We ran HSE06 on AgAu4In [C2/m, no. 12] and found that its elastic Debye temperature is 155.9 K.